Task: estimate the PBEsol result for ZnCs2Cl4F [P4/mmm] (remark: doubtful: the cell and its end members may not have kept one structure).
Answer: energy of mixing from Cs2ZnF5 and Cs2ZnCl5 in the P4/mmm structure 23.82 meV/atom